Q: What does r2SCAN meta-GGA give for Li2O6RuTe in Pnn2?
A: The magnitude of ms(Ru) with SOC is 1.13 μ_B and the total spin magnetic moment with spin-orbit coupling is 1.99 μB per formula unit.

Q: What does r2SCAN meta-GGA give for Si2Y3 in P4/mbm?
A: The Si–Si nearest-neighbor distance is 2.47 angstrom and the first-neighbor distance r(Y–Si) is 3.01 angstrom.

Task: estimate the r2SCAN meta-GGA result for GaRh2Zr2 in Immm.
Answer: reflectance at 450 nm 46 %, reflectance at 550 nm 45 %, reflectance at 633 nm 54 % and reflectance at 650 nm 56 %

Q: What does r2SCAN+rVV10 give for Cs4Sn2Te7 in C2/c?
A: The formation enthalpy is -0.8 eV atom⁻¹.

Task: estimate the r2SCAN meta-GGA result for Mg2Pd8Sb in Immm.
Answer: optical dielectric constant (real part, 633 nm) -7.8 and imaginary part of the dielectric function at 633 nm 17

Task: estimate the r2SCAN+rVV10 result for BrCl3Cs2Hg in Immm.
Answer: calculated direct gap Eg,dir with spin-orbit coupling included 2.75 eV

Task: estimate the r2SCAN meta-GGA result for Ba3In5 in Cmcm.
Answer: average Bader charge of Ba 1.17 e and average Bader charge of In -0.70 e

Task: estimate the r2SCAN meta-GGA result for Ca12Sr3Y in P4/mmm.
Answer: Ca–Ca nearest-neighbor distance 3.79 angstrom, first-neighbor distance r(Ca–Y) 3.79 angstrom and first-neighbor distance r(Sr–Ca) 4.01 angstrom

Q: What does r2SCAN meta-GGA give for CrNpOS2 in C2/m?
A: The volume per atom is 17 A^3/atom.

Q: What does r2SCAN meta-GGA give for CrO8RbSe2 in P-3?
A: The formation enthalpy is -1.3 eV atom⁻¹.

Task: estimate the r2SCAN meta-GGA result for Mg11RhSr in C2/m.
Answer: calculated energy gap 0.0 eV

Q: What does r2SCAN meta-GGA give for the 193Ir Mössbauer spectrum of Y5Ir2Pd in I4/mcm?
A: The isomeric shift of iridium referred to Ir metal is 2.55 mm/s.

Q: What does r2SCAN+rVV10 give for C26H20Eu2N4O18 in P-1?
A: The elastic shear modulus is 8.1 GPa, the modulus of elasticity is 21.6 GPa, the Poisson ratio (ν) is 0.34, the mass per unit volume is 2.31 g cm⁻³, the modulus of hydrostatic compression is 19.8 GPa and the universal anisotropy index A^U is 5.5.

Task: estimate the HSE06 hybrid DFT result for Y6PtTe3Se2 in C2/m.
Answer: calculated energy gap 0.0 eV

Task: estimate the r2SCAN meta-GGA result for Sc10Ge4N3 in I4/mmm.
Answer: DOS at EF 0.61 per eV per atom

Q: What does r2SCAN+U give for BaFe6O11Zn in R-3m?
A: The magnitude of the Zn quadrupole coupling constant is 4.50 MHz and the frequency of the uppermost Zn NQR line is 1.35 MHz.

Task: estimate the r2SCAN+U shifted to the HSE06 gap result for MnO4Pt in P2_1/c.
Answer: long-wavelength index of refraction 3.00, electronic dielectric constant 9.00, 589 nm refractive index 3.49, long-wavelength refractive-index anisotropy 0.166, birefringence value (Δn) at λ = 589 nm 0.219 and direct absorption edge (α = 1 μm⁻¹) 1.81 eV

Task: estimate the r2SCAN+rVV10 result for LiInTeSe in Cc.
Answer: me* (DOS) 0.24 m0, effective density of states in the conduction band at 300 K 3e+18 per cm³, spacing of the two lowest CBs 0.94 eV, hole effective mass 0.62 m0, mh* (DOS) 1.0 m0 and effective density of states at the valence band edge at 300 K 2.6e+19 per cm³

Task: estimate the r2SCAN+rVV10 result for Bi2InSr2 in Cmc2_1.
Answer: volume per atom 35 A^3/atom

Task: estimate the r2SCAN meta-GGA result for VNiAl2 in P4/mmm.
Answer: σ_abs/V for a small spherical nanoparticle in water at λ = 400–700 nm 13 μm²/μm³ and σ_abs/V for a small spherical nanoparticle in water at λ = 700–1350 nm 3.3 μm²/μm³

Q: What does r2SCAN meta-GGA give for InIrPtSc in I-4m2?
A: The ωp is 5.33 eV, the rms band velocity at the Fermi level is 8.80 ×10⁵ m/s, the bulk resistivity × electron mean free path is 15.5 ×10⁻¹⁶ Ω m², the smallest principal plasma frequency is 2.82 eV, the maximum plasma energy ħω_p is 8.33 eV and the ρλ product along the best axis is 6.50 ×10⁻¹⁶ Ω m².

Q: What does r2SCAN+rVV10 give for CrPSe3 in P-1?
A: The formation enthalpy is -0.4 eV atom⁻¹.

Task: estimate the r2SCAN+rVV10 result for NH4C2HO4 in P2_1/c.
Answer: average atomic basin volume of carbon from Bader analysis 5.1 Å³, average atomic basin volume of hydrogen from Bader analysis 2.3 Å³, average atomic basin volume of oxygen from Bader analysis 16.5 Å³ and average atomic basin volume of nitrogen from Bader analysis 15.5 Å³

Task: estimate the r2SCAN meta-GGA result for CuSn2Ti in P4/nmm.
Answer: volume per atom 19 A^3/atom

Q: What does r2SCAN meta-GGA give for Na5Bi(P2O7)2 in P-1?
A: The energy separation between the two highest valence bands is 0.00 eV.

Task: estimate the r2SCAN meta-GGA result for Dion–Jacobson layered perovskite CsNb3O10Sr2.
Answer: energy above hull (E_hull) 0.0 meV atom⁻¹, atomisation energy per atom 6.32 eV atom⁻¹ and mass per unit volume 5.17 g cm⁻³

Task: estimate the r2SCAN meta-GGA result for TaNb2W in P2/m.
Answer: main component Vzz of the EFG tensor at Ta -9.66 ×10²¹ V/m², EFG asymmetry parameter η at the Ta site 0.41, magnitude of the Ta quadrupole coupling constant 740 MHz, frequency of the uppermost Ta NQR line 156 MHz, main component Vzz of the EFG tensor at Nb -3.50 ×10²¹ V/m² and EFG asymmetry parameter η at the Nb site 0.87

Q: What does HSE06 hybrid DFT give for PuVF6 in P-1?
A: The calculated smallest valence-to-conduction band separation at the same k-point is 2.74 eV.

Task: estimate the r2SCAN+rVV10 result for RbGeSbS4 in P21/c.
Answer: energy above hull (E_hull) 0.0 meV atom⁻¹, atomisation energy per atom 3.56 eV atom⁻¹, mass per unit volume 3.53 g cm⁻³ and SOC-corrected formation energy -0.703 eV atom⁻¹

Q: What does r2SCAN meta-GGA give for BaSrHfNbO6 in F-43m?
A: The first-neighbor distance r(Nb–O) is 2.03 angstrom, the first-neighbor distance r(Hf–O) is 2.08 angstrom, the first-neighbor distance r(Ba–O) is 2.91 angstrom and the first-neighbor distance r(Sr–O) is 2.91 angstrom.

Q: What does r2SCAN meta-GGA give for Co2MnV in Fm-3m?
A: The interband ε2 at 3 eV is 24 and the interband ε2 at 5 eV is 7.5.

Task: estimate the r2SCAN meta-GGA result for Bi2NiZr6 in P-62m.
Answer: main component Vzz of the EFG tensor at Ni 5.94 ×10²¹ V/m², EFG asymmetry parameter η at the Ni site 0.00, magnitude of the Ni quadrupole coupling constant 23.3 MHz, frequency of the uppermost Ni NQR line 11.6 MHz, main component Vzz of the EFG tensor at Bi 4.86 ×10²¹ V/m² and EFG asymmetry parameter η at the Bi site 0.00